Simulation summary

Formula; Symmetry; System; Theory; Remark; Result
Fe3CoPtNi; P3m1; -2.25% isotropic strain within the (0001) plane; GGA-PBEsol; -; "electronic density of states near the Fermi level (within about 0.2 eV) 1.093 states/eV per atom; degree of spin polarisation around EF 9.64 %; maximum local spin moment 2.433 μB"
AuAlSe2; -; sheet, +1.5% biaxial strain in its plane; RPBE; doubtful; valence band maximum below the vacuum level 5.27 eV